compound, space group, system, method, remark, result
orthorhombic MgSiN2, Pna21, "Pt substituting for Si, 1 in 8", r²SCAN+rVV10, -, total spin moment m_s of the cell 2 μ_B; maximum site-projected spin moment 0.827 μ_B
Rb4AuBr3, Cmmm, "neutral Br vacancy (site 1 of 2), 32-site supercell", PBEsol, -, total spin moment m_s of the cell 1 μ_B; maximum site-projected spin moment 0.024 μ_B
Sc4In3N7, Imm2, "O substitutional on N (site 3 of 7), 1 out of 14", r2SCAN, doubtful, total spin moment m_s of the cell 0.140 μ_B; maximum site-projected spin moment 0.017 μ_B
Ba2Ga4PSe7, C222, closely spaced dopants, r2SCAN, -, total spin moment m_s of the cell 2 μ_B; maximum site-projected spin moment 0.445 μ_B; energy of the pair relative to the two isolated defects 0.009 eV
Fe5Sn, P-3m1, "neutral Sn antisite on the Fe site (next to 8 Fe and 3 Sn), 36-site supercell", PBEsol, doubtful, total spin moment m_s of the cell 64.49 μ_B
rhombohedral UCdO4, -, "Ga substitutional on Cd, 1 out of 4", mBEEF, -, total spin moment m_s of the cell 1.001 μ_B; maximum site-projected spin moment 0.307 μ_B
Ruddlesden–Popper Sr3Ti2O7, I4/mmm, "In substituting for Ti, 1 in 8", PBEsol, "doubtful: the moment doesn't fit the electron count, so bands are partly filled on this k-mesh", total spin moment m_s of the cell 0.773 μ_B; maximum site-projected spin moment 0.072 μ_B
2H-tungsten(IV) telluride, -, "Mn substitutional on W, 1 out of 8", LDA, -, total spin moment m_s of the cell 1 μ_B; maximum site-projected spin moment 2.033 μ_B
C40 CrSi2, P6222, "Mg substituting for Si, 1 in 18", r2SCAN, -, total spin moment m_s of the cell 2 μ_B; maximum site-projected spin moment 0.398 μ_B
CaTeO4 (calcium tellurate), Pbcn, "N substitutional on O (next to 2 Te), 1 out of 32", r2SCAN, -, total spin moment m_s of the cell 1 μ_B; maximum site-projected spin moment 0.739 μ_B
AgAlO2 (silver aluminium oxide), P6_3/mmc, "Nb substitutional on Ag, 1 out of 8", PBEsol, "doubtful: the moment doesn't fit the electron count, so bands are partly filled on this k-mesh", total spin moment m_s of the cell 1.752 μ_B; maximum site-projected spin moment 0.876 μ_B
Na2ScSbTe4, P2/m, "Ti substitutional on Sb, 1 out of 4", SCAN+rVV10, -, total spin moment m_s of the cell 1.001 μ_B; maximum site-projected spin moment 0.919 μ_B
Hf4S5Se3, P3m1, "Sc substituting for Hf (site 2 of 4), 1 in 12", r²SCAN+D3(BJ), doubtful, total spin moment m_s of the cell 0.178 μ_B; maximum site-projected spin moment 0.030 μ_B
MgCdZn2O4, I-4, "Cu substitutional on Cd, 1 out of 5", PBEsol, -, total spin moment m_s of the cell 1 μ_B; maximum site-projected spin moment 0.566 μ_B
BaCu2O2, I4_1/amd, "Mn substitutional on Cu, 1 out of 12", PBEsol, -, total spin moment m_s of the cell 4 μ_B; maximum site-projected spin moment 3.230 μ_B
CuBiHfS4, Imma, "Ta substitutional on Hf, 1 out of 4", AM05, doubtful, total spin moment m_s of the cell 0.110 μ_B; maximum site-projected spin moment 0.055 μ_B
Cs2NbSBr5, I4mm, "neutral Br vacancy (site 1 of 2), 36-site supercell", SCAN0, -, total spin moment m_s of the cell 1 μ_B; maximum site-projected spin moment 0.823 μ_B
Lu2Si2O7, C2/m, "Rh substituting for Si, 25% Rh", optB88-vdW, -, total spin moment m_s of the cell 1 μ_B; maximum site-projected spin moment 0.545 μ_B
tetragonal SrTiO3, I4/mcm, "Rh substituting for Sr, 1 in 8", r2SCAN, -, total spin moment m_s of the cell 3 μ_B; maximum site-projected spin moment 2.282 μ_B
InAl5Sb6, Pm, "Ge substitutional on Al (site 3 of 5), 1 out of 10", HSE06, doubtful, total spin moment m_s of the cell 0.000 μ_B; maximum site-projected spin moment 0.000 μ_B
SrCa2LaIr, P2/m, "Fe substitutional on Ir, 1 out of 6", HSEsol, doubtful, total spin moment m_s of the cell 2.662 μ_B
BaGd2O4, Fd-3m, "neutral Ba interstitial, 28-atom cell", TASK, doubtful, total spin moment m_s of the cell 57.78 μ_B; maximum site-projected spin moment 6.814 μ_B
Nb3Co3GeSi2, P-6, "Ga substituting for Si (next to 3 Co and 6 Nb), 16.7% Ga", WC, -, total spin moment m_s of the cell 3.82 μ_B; maximum site-projected spin moment 0.411 μ_B
spinel dimagnesium silicate, -, "Mo substitutional on Mg, 1 out of 16", MS1, -, total spin moment m_s of the cell 1.999 μ_B; maximum site-projected spin moment 1.650 μ_B